Simulation summary

According to RPBE//r2SCAN+rVV10, the reaction Sn* + 4 F* + 2 NH3(g) → Sn vacancy + SnF4(NH3)2(g) at a top Sn atom (originally bonded to 6 F) on SnF4(001) (1.65 nm² cell) (remark: not checked against measurements) has an overall reaction energy per atom removed of -0.18 eV. At the RPBE//r2SCAN+rVV10 level, the reaction Hf* + 4 F* + 4 CF3COOH(g) → Hf vacancy + Hf(CF3COO)4(g) + 4 HF(g) at a top Hf atom (originally bonded to 6 F) on HfF4(100) (1.52 nm² cell) (remark: r2SCAN+rVV10 missed its lab check on which materials etch) shows an overall reaction energy per atom removed of 2.54 eV. At the rev-vdW-DF2//r2SCAN+rVV10 level, the reaction Zr* + 4 F* + 4 Htfac(g) → Zr(tfac)4(g) + 4 HF(g) (tfac = trifluoroacetylacetonate) at the added Zr atom (originally bonded to 6 F) on (100) surface of β-ZrF4 with one ZrF4 unit added (surface unit cell of 1.54 nm²) (remark: r2SCAN+rVV10 missed its lab check on which materials etch) shows an overall reaction energy per atom removed of 1.47 eV. According to RPBE//r2SCAN+rVV10, the reaction Sc* + 3 F* + 3 C2H6(g) → Sc vacancy + Sc(C2H5)3(g) + 3 HF(g) at a top Sc atom (originally bonded to 5 F) on ScF3(100) at its fivefold site (surface unit cell of 1.62 nm²) (remark: r2SCAN+rVV10 missed its lab check on which materials etch; includes a rearrangement of the surface; the vacancy's form may be peculiar to r2SCAN+rVV10) has an overall reaction energy per atom removed of 12.77 eV.